First-principles data

According to r2SCAN+U, MnB$_{2}$O$_{4}$ [C2/c] has a C$_{11}$ of 285 GPa, a C$_{12}$ of 99.6 GPa, a C$_{13}$ of 98.8 GPa, a C$_{22}$ of 213 GPa, a C$_{23}$ of 129 GPa and a C$_{33}$ of 340 GPa.
In the lab, MnO2 (pyrolusite, P42/mnm) shows a refractive index of 2.4 (at 589 nm). According to r2SCAN+U shifted to the HSE06 gap, gamma-manganese dioxide [C2/m] has a 589 nm index of refraction with vibration direction nearly normal to (001) of 2.70, a n(589 nm) at 4° from the a axis of 2.91 and a refractive index n along [010] at λ = 589 nm of 2.95.
According to DFT-r2SCAN, Zr$_{2}$TaFe [P4mm] has an electronic density of states N(E$_{F}$) with SO coupling of 0.82 per eV per atom and a cohesion energy calculated with SO coupling of 5.79 eV per atom.
According to r2SCAN+U, BaYMn$_{2}$O$_{5}$ [P4/nmm] has an absorptive part of the interband relative permittivity at 0.5 eV of 0.00, an absorptive part of the interband relative permittivity at 0.75 eV of 0.48, an absorptive part of the interband relative permittivity at 1 eV of 15, an absorptive part of the interband relative permittivity at 1.25 eV of 3.7, an absorptive part of the interband relative permittivity at 1.5 eV of 1.4 and an absorptive part of the interband relative permittivity at 2 eV of 0.60.